Computed values

When an O atom (bonded to 1 In and 3 Zn; 2.65 Å from the defect) at an O vacancy holding one H (charge +1; as H on metal; the missing O was bonded to 2 In and 2 Zn; nearest metals Zn at 2.2 Å, In at 2.2 Å, Zn at 2.6 Å, Zn at 2.6 Å and In at 2.7 Å) in amorphous indium gallium zinc oxide with an atomic ratio of In:Ga:Zn = 5:1:6 is calculated with LAK on r2SCAN geometries (remark: such values missed their lab check; a learned potential made the glass), the quadrupole coupling C_Q of ¹⁷O is -2.40 MHz.
We ran DFT (r2SCAN) on a Ga atom (neighbours O at 1.96, 2.02, 2.04, 2.06 and 2.23 Å; H at 1.61 Å; nearest metal Ga at 2.99 Å; 1.61 Å from the defect) at interstitial H (charge -1; as H on metal; nearest metals Ga at 1.6 Å, Ga at 2.6 Å, Ga at 3.1 Å, Ga at 3.2 Å and Ga at 3.3 Å) in amorphous In-Ga oxide (In:Ga = 1:5) (remark: such values missed their lab check; a learned potential made the glass; usually not the lowest form at this charge) and found that its quadrupole coupling C_Q of ⁷¹Ga is -14.8 MHz and its field-gradient asymmetry η is 0.26.
When an isolated pair of neutral Be and Pt atoms (lowest electronic state found, spin-unrestricted) is calculated with scalar-relativistic Hartree-Fock (remark: unlike r2SCAN's), the net number of unpaired spins (0.3 Å apart) is 2 and the net number of unpaired spins (0.9 Å apart) is 2.
We ran ωB97M-V//ωB97X-D3(BJ) on the gas-phase ion-pair formation e⁻ + ReH → Re⁺ + H⁻ + e⁻ (remark: not checked against measurements) and found that its thermochemical threshold energy at 0 K is 9.30 eV.
When an isolated K⁰–Ti⁰ atom pair (spin-polarized (unrestricted), lowest state found) is calculated with scalar-relativistic ωB97M-V (remark: unlike r2SCAN's), the net number of unpaired spins (0.3 Å apart) is 1.
We ran ωB97M-V//ωB97X-D3(BJ) on the gas-phase dissociation TeCl(NHMe)⁻ → TeCl⁻ + NHMe (remark: not checked against measurements) and found that its dissociation energy at 0 K is 1.29 eV.
We ran optB88-vdW//rev-vdW-DF2 on the reaction N(CH3)2* → CH3NCH2* + H* on Si-terminated HfSi(210) (axes b < c < a) (remark: not checked against measurements) and found that its reaction energy (each species adsorbed separately) is 0.33 eV.
When the gas-phase DEA channel CF3CF2CH3 + e⁻ → C2F5 + CH3⁻ (parent molecule: 1,1,1,2,2-pentafluoropropane) is calculated with PBE0-D3(BJ)//ωB97X-D3(BJ) (remark: not checked against measurements), the thermochemical threshold energy at 0 K is 4.14 eV.
When the reaction N-H* + MoOCl4 → N-MoOCl3* + HCl on AlN(0001), with NH2 on three in four of the top Al atoms and NH3 on the rest (1.00 nm² cell, gas at 10 Pa) is calculated with transition-state theory on rev-vdW-DF2//r2SCAN+rVV10 (remark: this method missed its lab check on sticking probabilities; other bonds change too; the adsorbed by-product has given its proton to another atom; the polar slab has an unscreened field), the log10 of the reverse rate constant in s⁻¹ (250 °C) is 4.3.
When an N atom (in a molecule with no bond to the surface; bonded to H and 2 C; donating an H bond to O) of intact adsorbed imidazole on amorphous SiO2 with 4.1 Si-CH3 per nm² (coverage 0.69 per nm²) is calculated with PBEsol ΔSCF on r2SCAN+rVV10 geometries (remark: its lab check passed, but had no case like this; one small patch, and a learned potential made the glass), the core-level N 1s binding energy (from the vacuum level of the adsorbate-free surface, calibrated to one measured line) is 405.10 eV.
When the nitrogen-on-oxygen substitutional defect in amorphous indium-gallium-zinc oxide (In:Ga:Zn molar ratio of 1:2:1) (O site, d(Ga–O) = 1.88, 1.93, 1.98 Å in the defect-free cell, E_F = E_CBM, chemical potentials from ½N2 and ½O2) is calculated with DD-PBE0 (remark: a learned potential made the glass; not checked against measurements, and a related check on crystals missed; one site in one model; includes a lasting rearrangement of the glass), the formation energy (charge -1) is 3.03 eV.
When TS2 for cleavage of the Si–Ge bond of the SiGe model cluster SiHF2-GeH3 by HF in water (3 further explicit waters, etchant at 1 mol/L, associative path; at this point: Si-Ge breaks) is calculated with ωB97M-V/SMD//B3LYP-D4, the Si-Ge Wiberg bond order (bond to the leaving group) is 0.31, the intrinsic atomic orbital charge on the central Si is 1.74 e and the intrinsic atomic orbital charge on the leaving Ge is -0.29 e.